Relaxed structures from a DFT study of interstitial C near the interface of Si4O5N2 on Si(001)

They can include metastable forms and reference structures, such as a clean host or a free molecule. Learned potentials proposed many of the starting structures, and made any amorphous part.

A periodic cell (CH6N22O54Si154, charge -1, net moment 1 μB), relaxed in r2SCAN:
237
Lattice="11.5491 0 0 0 11.5491 0 -0.5436 -0.5228 28.8671" pbc="T T T"
O 10.928 7.276 0.148
Si 9.407 3.794 0.52
O 3.215 11.219 0.525
O 5.194 6.017 0.566
O 0.403 11.18 0.577
Si 10.303 11.361 0.609
Si 1.799 0.518 0.681
Si 5.019 3.315 0.688
Si 4.524 7.488 0.661
Si 4.882 11.246 0.703
Si 9.489 7.398 1.008
Si 2.23 7.32 1.064
C 1.708 3.62 1.551
Si 9.547 1.766 1.847
O 5.491 8.057 1.843
Si 5.387 5.186 2.014
Si 9.514 9.518 1.999
Si 5.375 1.529 2.093
Si 1.716 5.294 2.226
Si 9.388 5.458 2.216
Si 5.498 9.636 2.318
Si 1.71 2.036 2.443
Si 1.788 9.147 2.436
Si 7.508 1.721 3.229
Si 7.353 5.543 3.372
Si 7.577 9.6 3.415
Si 11.245 1.791 3.545
Si 11.331 5.566 3.538
Si 11.313 9.417 3.532
Si 3.63 5.578 3.565
Si 3.647 1.725 3.679
Si 3.641 9.552 3.744
Si 7.462 3.624 4.741
Si 7.46 7.549 4.704
Si 7.532 -0.082 4.8
Si 11.307 11.382 4.847
Si 11.302 3.681 4.931
Si 3.673 7.518 4.916
Si 11.296 7.498 4.885
Si 3.69 3.687 4.956
Si 3.606 11.431 5.062
Si 5.625 3.657 6.246
Si 9.352 3.681 6.214
Si 1.702 7.525 6.217
Si 5.622 7.537 6.212
Si 9.342 7.516 6.181
Si 5.625 11.393 6.228
Si 9.407 11.4 6.217
Si 1.713 3.674 6.256
Si 1.637 11.414 6.276
Si 9.375 9.457 7.549
Si 5.602 1.739 7.601
Si 1.696 1.768 7.625
Si 9.411 1.76 7.592
Si 1.714 5.616 7.599
Si 5.626 5.611 7.58
Si 9.369 5.613 7.578
Si 1.683 9.462 7.561
Si 5.605 9.463 7.573
Si 3.655 1.737 8.929
Si 3.67 5.621 8.931
Si 11.321 5.62 8.94
Si 3.628 9.481 8.883
Si 11.319 9.476 8.911
Si 7.501 1.733 8.966
Si 11.334 1.764 8.966
Si 7.497 5.62 8.988
Si 7.497 9.477 8.958
Si 3.641 -0.181 10.293
Si 11.348 -0.173 10.322
Si 3.663 3.663 10.268
Si 7.494 3.662 10.292
Si 11.348 3.683 10.301
Si 3.639 7.586 10.266
Si 7.502 7.569 10.315
Si 11.348 7.579 10.28
Si 7.495 -0.171 10.354
Si 1.749 3.648 11.638
Si 9.415 3.635 11.625
Si 5.573 3.674 11.642
Si 9.444 7.6 11.642
Si 5.553 7.653 11.63
Si 1.743 -0.18 11.691
Si 5.537 -0.167 11.684
Si 9.437 -0.162 11.697
Si 1.723 7.555 11.659
Si 9.463 5.607 12.847
Si 5.516 5.687 12.855
Si 5.543 1.752 13.03
Si 1.741 5.58 12.961
Si 1.732 1.748 13.062
Si 9.429 1.756 13.063
Si 1.784 9.456 13.085
Si 5.596 9.517 13.126
Si 9.435 9.488 13.085
Si 7.497 5.777 14.041
Si -0.226 5.437 14.245
Si 3.678 5.665 14.313
Si -0.196 1.708 14.441
Si 7.468 1.723 14.385
Si 3.657 1.808 14.444
Si -0.168 9.421 14.409
Si 3.693 9.452 14.533
Si 7.545 9.619 14.519
Si 7.319 3.861 15.28
Si -0.134 7.361 15.526
Si 7.519 7.546 15.596
Si -0.194 -0.23 15.816
Si 3.725 -0.109 15.817
Si -0.267 3.615 15.827
Si 3.603 3.803 15.754
Si 3.725 7.468 15.874
Si 7.628 -0.02 16.052
Si 9.069 3.864 16.727
Si 5.619 4.447 16.798
Si 9.481 7.079 16.773
Si 1.678 6.88 16.922
Si 1.74 0.182 17.022
H 1.727 1.68 17.035
Si 5.771 6.798 16.955
Si 1.693 4.376 17.059
Si 5.589 -0.052 17.284
N 9.277 5.425 17.412
Si 9.682 -0.03 17.491
O 8.314 2.75 17.744
O 1.376 7.858 18.217
O 5.384 10.109 18.203
O 6.056 3.957 18.343
N 5.662 1.352 18.378
N 9.775 7.627 18.41
O 1.966 3.712 18.543
O 6.272 6.973 18.516
O 9.487 10.231 18.46
O 10.235 1.124 18.557
Si 6.916 2.598 18.575
Si 9.696 6 18.946
Si 1.847 -0.051 19.351
O 11.134 5.435 19.446
Si 9.394 8.93 19.416
Si 4.444 9.943 19.543
N 3.569 -0.103 19.578
O 3.431 8.669 19.558
Si 4.552 1.324 19.731
Si 1.82 8.378 19.675
Si 7.135 7.062 19.89
N 1.05 1.488 19.958
Si 1.927 3.039 20.021
N 7.805 8.664 20.005
N 1.195 9.991 20.041
Si 10.871 1.324 20.059
O 7.438 2.319 20.071
N 8.482 5.924 20.126
N 3.503 2.526 20.525
O 1.373 7.1 20.658
O 7.596 -0.295 20.769
Si 0.45 5.707 20.801
O 10.384 9.016 20.752
O 5.431 9.719 20.806
O 10.612 -0.015 20.917
O 10.166 2.498 20.938
H 6.146 6.841 20.944
O 1.331 4.298 20.966
Si 7.04 9.759 21.056
Si 7.075 1.189 21.195
Si -0.091 10.184 21.172
N 5.395 1.142 21.262
Si 9.019 5.672 21.738
H 2.912 0.527 22.032
Si 3.92 1.589 22.007
N 10.755 5.916 22.002
O 8.64 4.179 22.237
Si 9.256 2.687 22.299
O 7.989 1.669 22.438
O 8.114 6.742 22.556
O 7.372 9.323 22.592
O 0.567 10.349 22.649
Si 7.269 7.88 23.332
O 5.673 7.539 23.37
O 4.09 1.982 23.566
O 10.135 2.472 23.623
H 1.274 4.83 23.682
Si 10.984 6.256 23.681
O 10.796 7.837 24.036
Si 1.034 10.905 24.129
N 0.903 5.59 24.238
O 2.558 -0.081 24.287
H 7.174 4.418 24.286
O 3.268 8.172 24.34
O 9.694 5.605 24.431
O 0.078 0.576 24.553
Si 4.744 7.586 24.698
Si 3.643 1.01 24.832
N 7.867 7.812 24.935
Si 10.548 1.695 24.985
N 7.17 5.027 25.091
N 0.895 9.529 25.125
O 4.662 6.08 25.325
Si 8.436 6.144 25.302
Si 10.92 8.804 25.346
O 4.922 0.243 25.459
Si 2.225 8.568 25.544
O 9.804 9.961 25.462
O 9.293 0.959 25.708
O 3.041 2.039 25.9
Si 1.391 5.624 25.896
N 5.403 8.654 25.877
O -0.377 2.791 25.976
Si 5.804 5.189 26.095
Si 7.088 8.867 26.084
N 7.302 10.591 26.116
O 2.56 4.545 26.174
O 1.853 7.14 26.206
Si 8.943 11.048 26.328
Si 5.922 -0.074 26.724
N 5.2 3.696 26.664
O 10.904 7.935 26.702
O 2.975 9.451 26.655
Si 3.501 3.352 26.76
N 8.91 6.167 26.927
N 0.064 5.299 26.95
Si 4.444 9.116 27.221
O 6.465 1.314 27.346
Si -0.162 3.625 27.37
O 6.331 6.053 27.375
Si 10.503 6.52 27.408
O 7.495 8.382 27.585
Si 6.093 2.803 27.926
Si 7.665 6.785 27.946
O 9.322 10.985 27.906
N 5.064 10.551 27.951
O 4.289 7.885 28.239
O 1.194 1.088 28.335
O 10.052 3.479 28.297
N 3.163 2.994 28.39
O 7.504 3.42 28.455
H 1.194 7.13 28.582
Si 1.479 2.694 28.708

A periodic cell (CH6N22O54Si154, charge -2), relaxed in r2SCAN:
237
Lattice="11.5491 0 0 0 11.5491 0 -0.5436 -0.5228 28.8671" pbc="T T T"
O 10.92 7.275 0.166
O 0.261 11.249 0.434
O 3.345 11.347 0.387
Si 9.401 3.797 0.537
O 5.116 6.027 0.572
Si 10.202 11.398 0.591
Si 5.029 3.296 0.702
Si 4.494 7.522 0.685
Si 4.955 11.261 0.681
Si 1.79 0.332 0.802
Si 9.482 7.425 1.024
Si 2.201 7.472 1.133
C 1.737 3.634 1.582
O 5.523 8.063 1.835
Si 9.523 1.787 1.876
Si 5.36 5.193 2.007
Si 9.514 9.545 2.02
Si 5.406 1.526 2.118
Si 1.726 5.339 2.223
Si 9.382 5.476 2.22
Si 1.799 9.569 2.222
Si 5.502 9.644 2.322
Si 1.709 2.025 2.455
Si 7.511 1.745 3.264
Si 7.34 5.558 3.367
Si 7.576 9.611 3.425
Si 11.336 5.58 3.536
Si 11.382 9.444 3.491
Si 11.243 1.799 3.558
Si 3.625 5.578 3.58
Si 3.651 1.714 3.684
Si 3.596 9.551 3.701
Si 7.461 7.562 4.709
Si 7.538 -0.073 4.816
Si 7.461 3.65 4.755
Si 11.304 11.381 4.845
Si 11.299 3.695 4.93
Si 3.678 7.54 4.902
Si 11.307 7.533 4.855
Si 3.695 3.68 4.957
Si 3.624 11.41 5.054
Si 9.356 3.702 6.222
Si 1.706 7.535 6.203
Si 9.36 7.533 6.167
Si 5.617 7.55 6.209
Si 5.628 11.401 6.236
Si 9.417 11.413 6.226
Si 1.715 3.678 6.253
Si 5.624 3.671 6.256
Si 1.647 11.421 6.262
Si 9.382 9.465 7.55
Si 5.608 1.749 7.606
Si 1.702 1.77 7.619
Si 9.415 1.774 7.595
Si 1.719 5.626 7.589
Si 5.628 5.627 7.583
Si 9.379 5.636 7.577
Si 1.689 9.471 7.553
Si 5.612 9.47 7.578
Si 3.659 1.746 8.928
Si 3.672 5.631 8.93
Si 11.33 5.63 8.938
Si 3.631 9.489 8.881
Si 11.328 9.482 8.909
Si 7.508 1.744 8.971
Si 11.342 1.771 8.965
Si 7.504 5.633 8.987
Si 7.505 9.481 8.96
Si -0.194 -0.167 10.32
Si 3.646 -0.174 10.292
Si -0.192 3.691 10.299
Si 3.669 3.671 10.267
Si 7.502 3.674 10.293
Si -0.192 7.586 10.28
Si 3.643 7.595 10.267
Si 7.508 7.577 10.32
Si 7.502 -0.165 10.354
Si 9.423 3.641 11.625
Si 1.756 3.655 11.64
Si 5.58 3.682 11.641
Si 9.452 7.605 11.643
Si 5.558 7.659 11.631
Si 1.749 -0.175 11.691
Si 5.543 -0.162 11.684
Si 9.444 -0.157 11.698
Si 1.73 7.561 11.662
Si 9.472 5.611 12.849
Si 5.523 5.693 12.858
Si 5.551 1.759 13.03
Si 1.748 5.586 12.964
Si 1.739 1.753 13.062
Si 9.437 1.761 13.063
Si 1.791 9.462 13.088
Si 5.602 9.522 13.127
Si 9.443 9.492 13.086
Si 7.505 5.779 14.043
Si -0.218 5.44 14.249
Si 3.686 5.669 14.318
Si -0.188 1.71 14.442
Si 7.476 1.726 14.386
Si 3.665 1.811 14.445
Si -0.161 9.424 14.411
Si 3.701 9.455 14.536
Si 7.553 9.621 14.52
Si 7.328 3.863 15.283
Si -0.126 7.364 15.529
Si 7.528 7.547 15.599
Si -0.187 -0.228 15.818
Si 3.732 -0.105 15.818
Si -0.258 3.616 15.829
Si 3.611 3.805 15.757
Si 3.733 7.471 15.88
Si 7.635 -0.019 16.052
Si 9.079 3.864 16.729
Si 5.628 4.446 16.801
Si 9.49 7.079 16.775
Si 1.685 6.88 16.926
Si 1.747 0.18 17.026
H 1.734 1.679 17.044
Si 5.781 6.797 16.957
Si 1.7 4.375 17.062
Si 5.597 -0.052 17.284
N 9.29 5.424 17.415
Si 9.688 -0.031 17.493
O 8.323 2.75 17.748
O 1.38 7.853 18.225
O 5.392 10.107 18.201
O 6.065 3.954 18.348
N 5.67 1.35 18.38
N 9.785 7.626 18.413
O 1.972 3.71 18.547
O 6.285 6.967 18.518
O 9.492 10.229 18.463
O 10.241 1.12 18.564
Si 6.925 2.595 18.578
Si 9.709 5.999 18.95
Si 1.854 -0.056 19.354
Si 9.4 8.928 19.419
O 11.146 5.437 19.456
Si 4.452 9.94 19.541
N 3.577 -0.106 19.577
O 3.438 8.666 19.556
Si 4.561 1.321 19.734
Si 1.828 8.374 19.681
Si 7.147 7.055 19.893
N 1.057 1.483 19.96
Si 1.934 3.036 20.024
N 7.811 8.659 20.007
N 1.204 9.986 20.047
Si 10.88 1.318 20.064
O 7.448 2.308 20.072
N 8.495 5.918 20.128
N 3.509 2.52 20.526
O 1.384 7.096 20.666
O 7.601 -0.304 20.779
Si 0.458 5.704 20.815
O 10.391 9.011 20.753
O 5.436 9.714 20.804
O 10.622 -0.022 20.92
O 10.177 2.491 20.944
H 6.152 6.833 20.942
O 1.339 4.293 20.97
Si 7.044 9.75 21.062
Si 7.084 1.183 21.2
Si -0.084 10.176 21.18
N 5.403 1.14 21.265
Si 9.03 5.665 21.744
H 2.924 0.512 22.025
Si 3.924 1.581 22.01
N 10.764 5.911 22.015
O 8.647 4.17 22.23
Si 9.268 2.682 22.307
O 8.001 1.662 22.441
O 8.113 6.733 22.543
O 7.366 9.305 22.595
O 0.569 10.331 22.656
Si 7.266 7.859 23.334
O 5.671 7.511 23.367
O 4.08 1.982 23.564
O 10.149 2.477 23.629
H 1.218 4.765 23.741
Si 10.986 6.246 23.703
O 10.8 7.826 24.057
Si 1.031 10.891 24.14
O 2.551 -0.083 24.277
H 7.167 4.405 24.306
N 0.899 5.571 24.265
O 3.266 8.147 24.336
O 9.683 5.592 24.427
O 0.069 0.562 24.545
Si 4.742 7.561 24.699
Si 3.631 1.008 24.833
N 7.873 7.793 24.928
Si 10.552 1.688 24.994
N 7.167 5.013 25.111
N 0.902 9.516 25.134
O 4.66 6.057 25.327
Si 8.436 6.128 25.318
O 4.911 0.238 25.443
Si 10.928 8.79 25.375
O 9.82 9.952 25.512
Si 2.236 8.554 25.552
O 9.283 0.95 25.683
O 3.027 2.038 25.893
Si 1.389 5.608 25.93
N 5.404 8.627 25.868
O -0.374 2.772 25.993
N 7.287 10.58 26.028
Si 5.799 5.178 26.117
Si 7.086 8.859 26.062
O 2.56 4.532 26.203
O 1.857 7.128 26.211
Si 8.909 11.05 26.315
O 2.998 9.448 26.642
Si 5.934 -0.084 26.692
N 5.191 3.686 26.681
O 10.919 7.903 26.714
Si 3.494 3.331 26.788
N 8.914 6.158 26.939
N 0.07 5.269 26.986
Si 4.463 9.109 27.222
O 6.473 1.31 27.307
Si -0.142 3.582 27.409
O 6.333 6.052 27.386
Si 10.509 6.496 27.435
O 7.507 8.387 27.561
Si 6.096 2.783 27.931
N 5.138 10.526 27.928
O 9.128 11.032 27.915
Si 7.667 6.795 27.954
O 4.293 7.882 28.238
O 10.056 3.457 28.318
N 3.169 2.933 28.405
O 1.172 1.017 28.475
O 7.507 3.408 28.452
H 1.226 7.103 28.596
Si 1.484 2.606 28.754

A periodic cell (CH6N22O54Si154, charge -2), relaxed in r2SCAN:
237
Lattice="11.5491 0 0 0 11.5491 0 -0.5436 -0.5228 28.8671" pbc="T T T"
O 11.214 7.483 0.127
O 3.254 11.323 0.33
O 0.388 11.456 0.259
Si 10.3 11.492 0.497
Si 9.355 3.855 0.565
O 5.256 5.976 0.558
Si 4.307 7.307 0.559
Si 1.398 8.187 0.571
Si 4.895 11.219 0.648
Si 2.267 3.563 0.658
C 2.573 6.889 0.695
Si 5.253 3.267 0.856
Si 9.604 7.538 1.057
Si 1.804 11.444 1.146
Si 9.557 1.823 1.825
O 5.11 7.995 1.822
Si 2.075 5.58 1.882
Si 5.584 5.239 2.024
Si 9.516 9.669 1.977
Si 5.488 1.418 2.133
Si 1.844 1.888 2.243
Si 9.53 5.551 2.195
Si 5.361 9.557 2.242
Si 1.584 9.557 2.423
Si 7.58 1.716 3.25
Si 0.049 5.657 3.321
Si 7.498 9.588 3.308
Si 11.359 1.913 3.413
Si 7.504 5.627 3.37
Si 3.766 5.526 3.517
Si 3.702 1.711 3.627
Si 11.199 9.583 3.634
Si 3.548 9.518 3.706
Si 7.53 3.664 4.709
Si 7.511 7.601 4.702
Si 11.435 3.8 4.803
Si 11.357 7.538 4.802
Si 7.535 11.439 4.767
Si 11.306 0.005 4.864
Si 3.736 3.664 4.921
Si 3.682 7.49 4.867
Si 3.582 11.415 5.022
Si 9.453 3.742 6.125
Si 9.415 7.543 6.139
Si 9.401 -0.085 6.207
Si 1.768 3.701 6.225
Si 5.679 3.685 6.209
Si 1.73 7.547 6.191
Si 5.634 7.565 6.168
Si 5.617 11.412 6.186
Si 1.644 -0.093 6.278
Si 9.437 1.832 7.548
Si 5.638 5.637 7.537
Si 9.42 5.644 7.534
Si 1.712 9.484 7.541
Si 5.618 9.486 7.539
Si 9.445 9.491 7.504
Si 1.723 1.809 7.617
Si 5.623 1.765 7.563
Si 1.737 5.638 7.574
Si 3.686 1.771 8.915
Si 7.527 1.778 8.93
Si 11.35 1.788 8.946
Si 3.694 5.648 8.913
Si 7.527 5.645 8.936
Si 11.351 5.635 8.926
Si 3.655 9.503 8.876
Si 7.539 9.502 8.903
Si 11.356 9.495 8.907
Si 3.666 -0.154 10.284
Si -0.176 -0.146 10.314
Si 7.53 -0.146 10.313
Si -0.179 3.701 10.297
Si 3.683 3.691 10.262
Si 7.508 3.696 10.27
Si -0.175 7.593 10.274
Si 3.662 7.603 10.263
Si 7.531 7.594 10.276
Si 1.769 3.663 11.633
Si 5.593 3.7 11.631
Si 9.428 3.652 11.614
Si 1.749 7.568 11.649
Si 9.462 7.617 11.625
Si 5.587 7.668 11.608
Si 1.766 -0.158 11.681
Si 5.572 -0.147 11.658
Si 9.457 -0.144 11.684
Si 9.48 5.624 12.841
Si 5.542 5.706 12.852
Si 5.563 1.769 13.014
Si 1.757 5.596 12.959
Si 1.753 1.763 13.063
Si 9.442 1.769 13.06
Si 1.807 9.472 13.069
Si 5.62 9.536 13.107
Si 9.448 9.502 13.077
Si 7.518 5.781 14.055
Si -0.211 5.449 14.253
Si 3.697 5.682 14.316
Si -0.182 1.718 14.448
Si 7.479 1.735 14.389
Si 3.684 1.819 14.445
Si -0.146 9.426 14.399
Si 3.713 9.465 14.528
Si 7.557 9.628 14.525
Si 7.33 3.866 15.302
Si -0.124 7.372 15.535
Si 7.526 7.552 15.605
Si -0.184 -0.233 15.814
Si 3.747 -0.098 15.823
Si -0.254 3.626 15.839
Si 3.622 3.813 15.755
Si 3.738 7.482 15.881
Si 7.63 -0.016 16.058
Si 9.077 3.866 16.752
Si 5.63 4.451 16.818
Si 9.488 7.095 16.777
Si 1.689 6.88 16.925
Si 1.754 0.183 17.024
Si 5.783 6.796 16.964
H 1.725 1.679 17.069
Si 1.711 4.384 17.061
Si 5.595 -0.048 17.315
N 9.285 5.436 17.426
Si 9.685 -0.036 17.477
O 8.322 2.771 17.804
O 1.38 7.847 18.238
O 5.386 10.114 18.244
N 5.668 1.338 18.446
O 6.048 3.95 18.373
N 9.776 7.638 18.431
O 10.253 1.12 18.544
O 6.286 6.976 18.534
O 9.474 10.249 18.488
Si 6.916 2.598 18.616
O 1.996 3.717 18.557
Si 9.707 6.01 18.952
Si 1.859 -0.053 19.354
Si 9.393 8.942 19.433
O 11.139 5.439 19.463
N 3.572 -0.107 19.64
O 3.428 8.666 19.592
Si 4.444 9.938 19.576
Si 1.816 8.375 19.689
Si 4.557 1.316 19.8
Si 7.148 7.057 19.902
Si 10.882 1.329 20.037
N 1.061 1.49 19.962
Si 1.942 3.039 20.028
N 7.811 8.659 20.044
O 7.423 2.306 20.122
N 8.499 5.921 20.145
N 1.194 9.992 20.054
N 3.503 2.525 20.581
O 1.366 7.101 20.688
Si 0.46 5.696 20.811
O 10.38 9.033 20.778
O 5.423 9.697 20.847
O 7.575 -0.317 20.851
O 10.615 0.005 20.921
O 10.161 2.51 20.899
O 1.349 4.298 20.979
H 6.171 6.826 20.968
Si 7.028 9.729 21.105
Si 7.064 1.178 21.25
Si -0.091 10.202 21.177
N 5.384 1.151 21.357
Si 9.036 5.641 21.743
N 10.773 5.85 22.033
H 2.906 0.535 22.101
Si 3.898 1.611 22.083
Si 9.273 2.671 22.269
O 8.646 4.157 22.257
O 8.014 1.655 22.47
O 8.142 6.685 22.604
O 7.337 9.253 22.641
O 0.565 10.393 22.661
O 5.688 7.405 23.423
Si 7.271 7.802 23.366
O 10.204 2.439 23.56
O 3.995 2.036 23.656
H 1.453 4.966 23.662
Si 11.002 6.191 23.708
O 10.79 7.799 23.944
Si 1.039 10.898 24.152
N 0.912 5.519 24.314
O 2.538 -0.054 24.366
H 7.161 4.359 24.408
O 3.27 8.033 24.355
O 9.727 5.575 24.522
O 0.07 0.542 24.636
Si 4.749 7.471 24.742
Si 3.618 1.035 24.928
Si 10.502 1.66 24.941
N 7.876 7.74 24.976
N 0.904 9.469 25.08
N 7.192 4.94 25.233
Si 10.91 8.775 25.239
O 4.929 0.237 25.441
O 4.673 5.984 25.418
Si 8.446 6.089 25.376
O 9.804 9.937 25.402
Si 2.224 8.499 25.536
O 9.204 0.922 25.573
N 5.398 8.555 25.905
O 11.023 2.766 25.98
Si 1.426 5.557 25.975
N 7.272 10.527 26.041
O 3.078 1.957 26.136
Si 7.072 8.81 26.093
Si 5.813 5.13 26.236
Si 8.899 11.019 26.233
O 1.857 7.091 26.26
O 2.549 4.464 26.363
O 10.881 7.867 26.564
O 2.989 9.44 26.584
Si 5.922 -0.126 26.695
N 5.166 3.655 26.818
Si 3.463 3.285 27.031
N 0.055 5.236 26.971
N 8.944 6.141 27.016
Si 4.415 9.045 27.224
O 6.494 1.25 27.332
Si -0.328 3.595 27.347
Si 10.55 6.505 27.357
O 6.389 6.051 27.465
O 7.516 8.386 27.604
O 9.226 11.03 27.819
N 5.088 10.479 27.915
Si 6.132 2.721 27.963
Si 7.721 6.812 28.017
O 0.822 2.841 28.165
O 4.14 7.819 28.22
O 9.97 3.589 28.33
H 0.957 8.554 28.266
O 7.514 3.426 28.424
N 3.264 2.956 28.727

A periodic cell (CH6N22O54Si154, charge +1, net moment 1 μB), relaxed in r2SCAN:
237
Lattice="11.5491 0 0 0 11.5491 0 -0.5436 -0.5228 28.8671" pbc="T T T"
Si 2.109 4.171 0.1
O 10.906 7.375 0.053
O 0.376 11.432 0.301
O 3.276 11.404 0.327
Si 9.36 3.796 0.535
Si 10.276 11.42 0.519
H 0.667 5.973 0.581
O 5.134 6.034 0.556
Si 4.633 7.57 0.581
Si 4.929 11.284 0.603
Si 5.091 3.32 0.712
C 1.724 5.87 0.834
Si 2.351 7.635 0.803
Si 9.48 7.461 0.948
Si 1.82 11.417 1.114
O 1.775 3.475 1.687
Si 9.51 1.77 1.832
O 5.586 8.083 1.796
Si 5.429 5.221 1.991
Si 9.538 9.566 1.959
Si 5.415 1.514 2.081
Si 9.379 5.509 2.169
Si 1.778 9.377 2.299
Si 5.52 9.671 2.262
Si 1.74 1.846 2.422
Si 1.699 5.164 2.527
Si 7.516 1.73 3.251
Si 7.373 5.583 3.373
Si 7.594 9.645 3.383
Si 11.239 1.795 3.512
Si 11.324 9.398 3.501
Si 3.716 5.527 3.61
Si 11.229 5.482 3.631
Si 3.688 1.719 3.668
Si 3.651 9.522 3.683
Si 7.467 3.643 4.736
Si 7.47 7.59 4.685
Si 7.542 -0.073 4.807
Si 11.328 11.365 4.821
Si 3.671 7.517 4.903
Si 11.318 7.489 4.876
Si 3.708 3.646 5.003
Si 11.28 3.609 5.003
Si 3.61 11.393 5.031
Si 1.712 7.511 6.22
Si 5.626 7.541 6.191
Si 9.354 7.52 6.163
Si 5.626 11.394 6.216
Si 9.425 11.409 6.207
Si 5.653 3.645 6.269
Si 1.719 3.655 6.283
Si 9.323 3.654 6.253
Si 1.65 11.406 6.262
Si 9.397 9.459 7.537
Si 1.706 1.744 7.637
Si 5.612 1.723 7.614
Si 9.407 1.738 7.618
Si 1.721 5.608 7.61
Si 5.63 5.617 7.574
Si 9.38 5.617 7.573
Si 1.689 9.457 7.557
Si 5.598 9.462 7.563
Si 3.665 1.729 8.938
Si 3.68 5.618 8.937
Si 11.326 5.618 8.946
Si 3.632 9.477 8.884
Si 7.504 9.473 8.94
Si 11.328 9.471 8.913
Si 7.502 1.712 8.987
Si 11.34 1.754 8.975
Si 7.504 5.621 8.982
Si -0.194 -0.181 10.329
Si -0.193 3.677 10.304
Si 3.671 3.658 10.271
Si 7.5 3.659 10.288
Si -0.193 7.576 10.286
Si 3.644 7.584 10.271
Si 7.509 7.571 10.309
Si 3.646 11.36 10.3
Si 7.498 11.358 10.363
Si 1.757 3.646 11.641
Si 9.42 3.63 11.625
Si 5.582 3.67 11.642
Si 9.448 7.6 11.645
Si 5.562 7.652 11.631
Si 1.749 -0.184 11.697
Si 5.541 -0.179 11.689
Si 9.442 -0.171 11.703
Si 1.73 7.554 11.667
Si 9.468 5.603 12.845
Si 5.524 5.683 12.854
Si 5.552 1.747 13.03
Si 1.747 5.576 12.965
Si 1.739 1.746 13.065
Si 9.434 1.751 13.065
Si 1.792 9.456 13.095
Si 5.601 9.512 13.135
Si 9.442 9.484 13.094
Si 7.504 5.77 14.044
Si -0.222 5.432 14.246
Si 3.685 5.663 14.314
Si -0.189 1.705 14.444
Si 7.474 1.716 14.388
Si 3.666 1.807 14.444
Si -0.161 9.422 14.418
Si 3.701 9.453 14.543
Si 7.549 9.622 14.527
Si 7.321 3.853 15.284
Si -0.128 7.357 15.524
Si 7.52 7.544 15.591
Si -0.182 -0.227 15.827
Si 3.74 -0.102 15.825
Si -0.263 3.612 15.831
Si 3.611 3.801 15.754
Si 3.728 7.464 15.874
Si 7.635 -0.015 16.065
Si 9.07 3.857 16.733
Si 5.626 4.44 16.808
Si 9.482 7.081 16.763
Si 5.773 6.794 16.949
Si 1.681 6.872 16.922
Si 1.755 0.186 17.029
H 1.738 1.684 17.034
Si 1.7 4.369 17.061
Si 5.598 -0.041 17.306
N 9.277 5.426 17.396
Si 9.694 -0.02 17.505
O 8.32 2.754 17.766
O 1.377 7.852 18.213
O 5.381 10.11 18.202
N 5.681 1.345 18.422
O 6.061 3.954 18.353
N 9.774 7.627 18.402
O 1.979 3.702 18.542
O 6.271 6.982 18.507
O 9.498 10.235 18.465
O 10.239 1.13 18.581
Si 6.928 2.602 18.608
Si 9.695 5.998 18.93
Si 1.861 -0.048 19.359
O 11.132 5.426 19.425
Si 9.401 8.929 19.412
Si 4.444 9.942 19.544
N 3.58 -0.099 19.606
O 3.433 8.667 19.553
Si 1.824 8.376 19.668
Si 4.567 1.323 19.774
Si 7.136 7.068 19.877
N 1.062 1.485 19.968
Si 1.936 3.038 20.023
N 7.811 8.668 20.002
N 1.202 9.989 20.035
Si 10.886 1.32 20.08
O 7.447 2.333 20.11
N 8.477 5.916 20.109
N 3.507 2.533 20.548
O 1.37 7.097 20.654
O 10.392 9.007 20.748
O 7.591 -0.285 20.795
Si 0.449 5.702 20.775
O 5.432 9.719 20.805
O 10.624 -0.021 20.935
H 6.151 6.847 20.935
O 10.203 2.49 20.986
O 1.339 4.305 20.957
Si 7.038 9.764 21.048
Si 7.089 1.202 21.237
Si -0.083 10.173 21.165
N 5.403 1.173 21.326
Si 9.016 5.65 21.709
Si 3.91 1.624 22.04
N 10.751 5.904 21.979
H 2.931 0.534 22.069
O 8.652 4.17 22.25
Si 9.29 2.688 22.336
O 8.032 1.658 22.476
O 8.104 6.698 22.552
O 7.347 9.299 22.584
O 0.588 10.328 22.646
O 5.648 7.475 23.336
Si 7.243 7.846 23.285
O 3.991 2.06 23.61
H 1.554 5.266 23.575
Si 10.967 6.267 23.644
O 10.168 2.531 23.689
O 10.751 7.864 23.935
Si 1.047 10.881 24.117
H 7.083 4.45 24.23
N 0.883 5.611 24.249
O 2.556 -0.083 24.328
O 3.218 8.107 24.348
O 9.709 5.615 24.449
O 0.08 0.549 24.544
Si 4.719 7.562 24.656
Si 3.618 1.034 24.848
N 7.85 7.788 24.89
Si 10.585 1.683 24.999
N 7.133 4.995 25.08
N 0.894 9.499 25.116
O 4.621 6.069 25.331
Si 8.401 6.127 25.258
Si 10.896 8.805 25.253
O 4.944 0.286 25.392
O 9.802 9.976 25.413
Si 2.202 8.523 25.569
O 9.3 0.979 25.7
N 5.396 8.681 25.776
Si 1.345 5.617 25.9
O 3.048 1.968 26.043
Si 7.081 8.874 25.999
N 7.297 10.597 26.013
O -0.269 2.649 26.109
Si 5.769 5.18 26.086
O 2.472 4.499 26.273
O 1.854 7.105 26.296
Si 8.925 11.056 26.257
Si 5.949 -0.047 26.634
O 10.866 7.904 26.588
N 5.144 3.694 26.69
O 2.975 9.408 26.671
Si 3.454 3.329 26.835
N -0.029 5.274 26.888
N 8.846 6.146 26.899
Si 4.487 9.147 27.14
O 6.498 1.331 27.286
Si 10.434 6.53 27.318
Si -0.192 3.621 27.401
O 6.296 6.026 27.379
O 7.46 8.394 27.515
Si 6.099 2.796 27.879
Si 7.619 6.806 27.903
N 5.1 10.588 27.867
O 9.201 10.986 27.859
O 4.5 7.92 28.174
O 7.497 3.432 28.428
O 10.082 3.426 28.384
N 3.116 3.082 28.536
